Computed values

## Si dangling bond (two Si and one O back bonds) near the interface of HfO₂ on Si(001) with a SiO₂ interlayer, 0.5 Å into the Si from interface 4, the lower (001) face of Si against SiO2, total charge 0, reaction: Si-H + NH3 → Si-NH2 + H2
RPBE results
remark: one path at one site in one model; the products have a lower arrangement; not checked against measurements
ΔE of the final state (reference: passivated site alone at q = 0 and free NH₃): 0.82 eV

## Ge2Si≡Si• center near the interface of HfO₂/SiO₂ with Si₀.₇₅Ge₀.₂₅(001) coherently strained to Si, 0.6 Å into the Si0.75Ge0.25 from interface 4, the lower (001) face of Si0.75Ge0.25 against SiO2, total charge 0, reaction: Si-H + NH3 → Si-NH2 + H2
r2SCAN+rVV10 results
remark: one path at one site in one model; the bonds that change differ from those named; an end point may not be fully relaxed; the path dips below its end; not checked against measurements
ΔE of the final state (reference: passivated site alone at q = 0 and free NH₃): 0.41 eV

## threefold-coordinated Si atom bonded to two N and one O, close to the Si₄O₅N₂/Si(001) interface, 1.9 Å into the amorphous Si4O5N2 from interface 1, total charge 0, reaction: Si-H + NH3 → Si-NH2 + H2
r2SCAN results
remark: one path at one site in one model; an end point may not be fully relaxed; not checked against measurements
ΔE of the final state (reference: passivated site alone at q = 0 and free NH₃): -0.37 eV